PBEsol gives CdHgZn2S4 (space group P3m1) (+2% biaxial strain in the (0001) plane) an effective mass of electrons of 0.10 m_0.
r2SCAN predicts that the cesium copper bromide CsCu$_{2}$Br$_{3}$ (space group Cmcm) (+0.5% uniaxial strain along [010]) has an effective mass of electrons of 0.35 m_0.
r2SCAN gives anatase HfO$_{2}$ (+1% biaxial strain in the (001) plane) an effective mass of electrons of 0.60 m_0.
PBE predicts that HfSiO$_{4}$ (space group P$\bar{3}$m1) (at 0.5 GPa) has an effective mass of electrons of 0.79 m_0.
PBE predicts that Ge$_{5}$HfN$_{8}$ (space group Pm) has an effective mass of electrons of 0.23 m_0.
SCAN gives HfSi5N8 (space group Pm) (remark: doubtful) an effective mass of electrons of 1.39 m_0.
PBEsol predicts that the barium vanadium manganese oxide Ba$_{3}$VMnO$_{8}$ (space group R3m) has an effective mass of electrons of 1.87 m_0.
PBEsol+U predicts that Li$_{8}$SiGeO$_{8}$ (space group Amm2) has an effective mass of electrons of 0.62 m_0.
PBEsol predicts that chalcopyrite MgSiP2 (space group I-42d) has an effective mass of electrons of 0.34 m_0.
PBE predicts that Tl3As5O9 (space group P31m) has an effective mass of electrons of 1.17 m_0.
r2SCAN+D3(BJ) gives Al2AsSb (space group P3m1) an effective mass of electrons of 0.14 m_0.
rev-vdW-DF2 gives the lead tin oxide PbSn$_{5}$O$_{6}$ (space group P4mm) an effective mass of electrons of 0.28 m_0.